Computed values

the (1 0 0) CuAgSr surface (space group I-4m2) (6.4-Å-thick slab) was studied in HSE, where its N(E) within ~0.2 eV of E$_F$ equals 0.383 states/eV per atom. MgTi2Ga2 (space group P4/mbm) was studied in EV93, where its N(E) within ~0.2 eV of E$_F$ equals 0.643 states/eV per atom. Within GGA-PBEsol, the (1 0 1) SnSr$_4$P surface (space group P4/mmm) (17.4-Å-thick slab) is found to have a N(E) within ~0.2 eV of E$_F$ of 0.520 states/eV per atom. Within GGA-PBEsol, the (1 0 0) SnZr$_2$ surface (space group P4/nmm) (10.2-Å-thick slab) is found to have a N(E) within ~0.2 eV of E$_F$ of 1.272 states/eV per atom. A (100)-oriented slab of BiInS$_2$ (thickness: approx. 12 Å, indexing: ordered cell, substitution: Te for outermost S) was studied in HSE, where its N(E) within ~0.2 eV of E$_F$ equals 0.091 states/eV per atom. Within r²SCAN, the (0 1 0) Zr$_4$HfCN$_4$ surface (space group Imm2) (6.8-Å-thick slab) (remark: doubtful) is found to have a N(E) within ~0.2 eV of E$_F$ of 0.219 states/eV per atom. the (10-10) HfScP$_2$ surface (space group R-3m) (6.4-Å-thick slab) was studied in HSE, where its N(E) within ~0.2 eV of E$_F$ equals 0.471 states/eV per atom. Within rVV10, a 2D sheet of V$_2$Sn$_2$PtSe$_{10}$ (space group Cm) (layer count 1) (remark: not the ground state; doubtful) is found to have a N(E) within ~0.2 eV of E$_F$ of 0.375 states/eV per atom, a spin polarisation in the vicinity of the Fermi level of 22.22 % and a maximum local spin moment of 1.144 Bohr magnetons. the (10-10) Sn$_2$Ga$_3$CoSc$_3$ surface (space group P-62m) (12.0-Å-thick slab) was studied in r²SCAN, where its N(E) within ~0.2 eV of E$_F$ equals 0.476 states/eV per atom. BaZn2Bi2 (space group P-3m1) was studied in r²SCAN, where its N(E) within ~0.2 eV of E$_F$ equals 0.064 states/eV per atom. Within HSE, the (1 0 0) Sn$_2$ZnLu surface (space group P4/nmm) (4.3-Å-thick slab) (remark: doubtful) is found to have a N(E) within ~0.2 eV of E$_F$ of 0.396 states/eV per atom. Within r²SCAN, the (0 0 1) Mo$_2$V surface (space group I4/mmm) (9.2-Å-thick slab) is found to have a N(E) within ~0.2 eV of E$_F$ of 1.545 states/eV per atom.